Q: What does r2SCAN+rVV10 give for ZnSiF6·6H2O in R-3?
A: The nearest neighbours (H–O) is 0.97 Å, the nearest neighbours (Si–F) is 1.69 Å and the nearest neighbours (Zn–O) is 2.08 Å.

Task: estimate the GW (G0W0 from r2SCAN) result for chromium difluoride (CrF2) in P21/c.
Answer: calculated band gap 4.15 eV